Calculated properties

- orthorhombic Pb2GeSn (Pmm2): HSE06 average DOS within approximately ±0.2 eV of the Fermi level 0.200 states/eV per atom
- omega-niobium, +1.5% strain applied along the [1-100] axis: r²SCAN average DOS within approximately ±0.2 eV of the Fermi level 0.948 states/eV per atom, ⟨vF⟩ 4.701 10⁵ m/s, strain energy Es 2.423 meV atom⁻¹, uniaxial tensile stress (negative in compression) 2.764 GPa
- Sc5SbP4 (Immm): GGA-PBEsol calculated electronic band gap 0.00 eV
- trigonal Sn2ZrS2Se4 (P3m1), -1.2% strain applied along the [0001] axis: r²SCAN+D3(BJ) mean atomic volume 24.7 Å³ per atom
- MgCuZn2 (P63/mmc): PET-MAD-S 1.6 (machine-learned potential) lowest optical phonon frequency at Γ (imaginary shown as negative) 44.26 cm-1
- tetragonal cupric oxide (P42/mmc), -2.4% strain applied along the [001] axis: LDA average DOS within approximately ±0.2 eV of the Fermi level 0.531 states/eV per atom, ⟨vF⟩ 3.150 10⁵ m/s, strain energy Es 4.682 meV atom⁻¹, uniaxial tensile stress (negative in compression) -5.983 GPa
- tetragonal In3HfY2 (P4/mmm): PET-OMAD-S (machine-learned potential) c44 53.15 GPa, isotropic Poisson ratio (VRH) 0.262, longitudinal sound speed in the polycrystalline material 3.813 km/s, transverse sound velocity vt of the polycrystalline aggregate 2.165 km/s, θD from the mean sound velocity 250.0 K
- orthorhombic CrVB (Ima2): WC (remark: doubtful: it includes the strain energy of another functional's geometry) enthalpy of mixing ΔH_mix from the I4/mcm end members Cr2B and V2B -12.89 meV atom⁻¹
- TiPd2 (Fmmm): WC calculated electronic band gap 0.00 eV
- orthorhombic Al6Ga3ZrHf2 (Fmmm): r²SCAN longest Al bond length in the first coordination shell 2.988 Å
- rhombohedral CuLi3Cl4 (R3m): PET-OMat-S (machine-learned potential) formation energy -1.62 eV/atom
- rhombohedral Mg2BaSb2O8 (R-3): r²SCAN lowest optical phonon frequency at Γ (imaginary shown as negative) 57.40 cm-1
- orthorhombic Al6InMgBa2 (C222): GGA-PBEsol bulk modulus 50 GPa
- Hg2SeTe (Pmmn), on the lattice of Sn2SeTe: GGA-PBEsol mean nearest-neighbour distance 2.957 Å, ⟨dNN⟩ (Hg site, 6-fold coordination) 3.059 Å
- monoclinic Be2Si2PSb3 (C2), same cell size and shape as Be2Si2PAs3: HSE06 calculated electronic band gap 0.66 eV
- D03 AlCu3, -1% strain applied along the [001] axis: HSE06 lowest optical phonon frequency at Γ (imaginary shown as negative) 153.4 cm-1
- cubic niobium iron antimonide (F-43m), biaxially strained by -2% in the (001) plane: r²SCAN (remark: without LO-TO splitting) highest phonon wavenumber at q = 0 (without LO–TO splitting) 281 cm-1
- tetragonal W2V5Ta (I4/mmm): PET-MAD-S 1.6 (machine-learned potential) bulk modulus 177 GPa
- Rb2TiBr2Cl4 (I4/mmm): LDA (remark: doubtful: it includes the strain energy of another functional's geometry) enthalpy of mixing ΔH_mix from the Fm-3m end members Rb2TiBr6 and Rb2TiCl6 3.530 meV atom⁻¹
- tetragonal Cd2GeSiAs4 (I-42m): HSE06 calculated electronic band gap 0.00 eV
- trigonal PdIrBaO6 (P312), biaxially strained by -0.8% in the (0001) plane: r²SCAN magnetic moment 0.33 Bohr magnetons per atom
- rhombohedral Ge2Pb7C (R3m): HSEsol average DOS within approximately ±0.2 eV of the Fermi level 0.193 states/eV per atom
- hexagonal CuAl (P6/mmm), -1.2% strain applied along the [1-100] axis: r²SCAN average DOS within approximately ±0.2 eV of the Fermi level 0.285 states/eV per atom, strain energy Es 0.805 meV atom⁻¹, uniaxial tensile stress (negative in compression) -1.481 GPa
- Sc2AgSi2 (P4/mbm): SCAN mean atomic volume 17.6 Å³ per atom